| Formula | Space group | Functional | Remark | E$_{form}$ [eV per atom] |
|---|---|---|---|---|
| AlWO4 | Cmmm | DFT-HSE06 | doubtful: it includes the strain energy of another functional's geometry | -2.48 |
| RbIF6 | R-3 | DFT-PBEsol | - | -2.02 |
| AlSSi | R$\bar{3}$m | RPA@r2SCAN | doubtful: it includes the strain energy of another functional's geometry | -0.80 |
| Cs$_2$S$_3$SeSn$_2$Sr | Cm | PET-MAD-S 1.6 (machine-learned potential) | - | -1.29 |
| Bi3AsSe3Te3 | R3m | vdW-DF-cx | doubtful: it includes the strain energy of another functional's geometry | -0.27 |
| ScGaBi2S6 | Pm | DFT-PBEsol | - | -0.79 |
| barium hafnium sulfide | R$\bar{3}$c | DFT-r2SCAN | - | -2.16 |
| CaYIr2Ga | Imm2 | optB88-vdW | doubtful: it includes the strain energy of another functional's geometry | -0.81 |
| SSe$_4$SnTeW$_2$ | Cm | r2SCAN+rVV10 | - | -0.35 |
| As$_8$PdPt$_3$ | R$\bar{3}$ | PET-OMAD-S (machine-learned potential) | - | -0.48 |
| In$_2$S$_3$Y | P$\bar{3}$m1 | TM | - | -1.08 |
| Cl$_2$HRb | I4/mcm | r2SCAN-L | - | -1.41 |
| Ba$_2$O$_6$PbSn | R3 | DFT (LDA) | doubtful: it includes the strain energy of another functional's geometry | -2.21 |
| La5Ag | P4/mmm | MS-B86bl | - | -0.09 |
| Be$_3$Se$_4$Zn | P$\bar{4}$3m | AM05 | - | -0.72 |
| S$_3$SeZn$_4$ | I4/mmm | DFT-r2SCAN | - | -0.64 |
| SrInAlGe2 | P3m1 | DFT-HSE06 | - | -0.36 |
| CeZrPd2Sb2 | P-3m1 | DFT (LDA) | not the ground state | -0.86 |
| C$_3$NbTaV | P4mm | DFT-HSE06 | - | -0.62 |
| BO$_4$RbTi | F$\bar{4}$3m | DFT-r2SCAN | - | -2.85 |
| Ga$_2$Li$_2$Se$_3$Te | C2 | DFT-HSE06 | - | -0.96 |
| Ga$_5$LaPd | P4/mmm | PET-OMAD-S (machine-learned potential) | - | -0.53 |
| AsB$_2$In$_5$Sb$_6$ | R3m | r2SCAN+D3(BJ)-ATM | doubtful: it includes the strain energy of another functional's geometry | 0.12 |
| GaN$_2$Sc | C2/m | PET-OMat-S (machine-learned potential) | - | -0.96 |